Calculated properties

Task: estimate the r2SCAN result for Li2PaCl6 (space group P42/mnm).
Answer: field gradient Vzz (Li) -0.017 ×10²¹ V/m², field gradient's asymmetry (Li) 0.74, quadrupole coupling size (Li) 0.016 MHz and highest NQR line (Li) 0.009 MHz